Task: estimate the HSE result for Ge substituting for Pb in Th5Pb3 (P63/mcm) (1 in 12).
Answer: substitutional energy -0.5 eV

Task: estimate the HSE result for an aluminum atom occupying a gallium lattice site (site 2 of 5) in triclinic Rh3Ga5 (P-1) (1-in-20 replacement).
Answer: substitutional energy -0.5 eV

Task: estimate the r²SCAN+rVV10 result for a bismuth atom occupying a magnesium lattice site (site 2 of 2) in trigonal Mg2SiO4 (P-3m1) (1-in-12 replacement).
Answer: substitutional energy 8.2 eV

Q: What does r²SCAN give for a silver atom occupying a rhodium lattice site in tetragonal MnFeRh4Al2 (P4/mmm) (1-in-16 replacement)?
A: The substitutional energy is 2.2 eV.

Q: What does HSE give for a vanadium atom occupying a molybdenum lattice site in hexagonal TiWMo2Co12 (P-6m2) (1-in-6 replacement)?
A: The substitutional energy is -0.8 eV.

Task: estimate the HSE result for an arsenic atom occupying a nitrogen lattice site in orthorhombic Al2NP (Pmc21) (1-in-16 replacement) (remark: doubtful: the cell isn't fully relaxed).
Answer: substitutional energy 2.1 eV

Q: What does rMS-RPBEl give for a germanium atom occupying an oxygen lattice site (4-fold site) in cubic In2Si2O7 (Fd-3m) (1-in-28 replacement) (remark: doubtful: it includes the strain energy of another functional's geometry)?
A: The substitutional energy is 7.9 eV.

Q: What does SevenNet-0 (machine-learned potential) give for a lead atom occupying an indium lattice site in rhombohedral InAlSb2 (R3m) (biaxially strained by -1% in the (0001) plane ({111} in cubic notation), substituted fraction 1/7)?
A: The substitutional energy is 0.5 eV.

Task: estimate the MACE-MPA-0 (machine-learned potential) result for an indium atom occupying a tin lattice site (4-fold site) in tetragonal Sr2Zn4GaSn3 (P-4m2) (1-in-12 replacement).
Answer: substitutional energy 0.1 eV

Task: estimate the rev-vdW-DF2 result for a lanthanum atom occupying an yttrium lattice site (next to 6 Zn) in hexagonal YZnSn (P63/mmc) (1-in-12 replacement) (remark: doubtful: it includes the strain energy of another functional's geometry).
Answer: substitutional energy 0.1 eV

Q: What does GGA-PBEsol give for V substituting for Si (site 1 of 3) in GeSi5C5Sn (P3) (1 in 15)?
A: The substitutional energy is 1.8 eV.

Task: estimate the rMS-RPBEl result for Fe substituting for Ti in Ti2Rh (I4/mmm) (1 in 18) (remark: doubtful: it includes the strain energy of another functional's geometry).
Answer: substitutional energy 1.2 eV

Q: What does LDA give for a boron atom occupying a germanium lattice site in stannite Cu2CdGeS4 (1-in-4 replacement) (remark: doubtful: it includes the strain energy of another functional's geometry)?
A: The substitutional energy is 0.2 eV.

Task: estimate the r²SCAN result for a tin atom occupying a selenium lattice site in tetragonal GeSe2 (I-42d) (1-in-32 replacement).
Answer: substitutional energy 1.2 eV

Q: What does r²SCAN+rVV10 give for V substituting for Mo in W2MoAl (Ama2) (1 in 8)?
A: The substitutional energy is -0.2 eV.

Q: What does r²SCAN+SOC give for Y substituting for Sr in SrAuSbSe3 (P21/m) (1 in 4) (remark: doubtful: it includes the strain energy of another functional's geometry)?
A: The substitutional energy is 0.1 eV.

Q: What does r²SCAN give for a gallium atom occupying a nickel lattice site in tetragonal MgRh2NiN (P4/mmm) (1-in-6 replacement) (remark: doubtful: it includes the strain energy of another functional's geometry)?
A: The substitutional energy is 0.3 eV.

Q: What does r²SCAN give for an indium atom occupying a silicon lattice site in tetragonal Y2Pt4Ga3Si (P-4m2) (1-in-4 replacement)?
A: The substitutional energy is 0.7 eV.

Q: What does SevenNet-l3i5 (machine-learned potential) give for Zr substituting for Hf (3-fold site) in Hf4SeS (P-6m2) (1 in 16)?
A: The substitutional energy is -0.1 eV.

Q: What does AM05 give for a lead atom occupying a tin lattice site in alpha-SnO (P4/nmm) (1-in-16 replacement) (remark: doubtful: it includes the strain energy of another functional's geometry)?
A: The substitutional energy is 0.3 eV.

Task: estimate the vdW-DF-C09 result for an iridium atom occupying a platinum lattice site in orthorhombic PtSi2 (Pnnm) (1-in-8 replacement) (remark: doubtful: it includes the strain energy of another functional's geometry).
Answer: substitutional energy 0.0 eV

Task: estimate the LDA result for Sn substituting for Bi (site 1 of 2) in Bi2InSb3Te9 (P3m1) (1 in 6) (remark: doubtful: it includes the strain energy of another functional's geometry).
Answer: substitutional energy 0.2 eV

Q: What does BEEF-vdW give for a tantalum atom occupying a palladium lattice site in B2 PdCu (Pm-3m) (1-in-16 replacement) (remark: doubtful: it includes the strain energy of another functional's geometry)?
A: The substitutional energy is 0.0 eV.

Q: What does r²SCAN give for Bi substituting for Sb in CuSbS (Pnma) (1 in 8)?
A: The substitutional energy is 0.1 eV.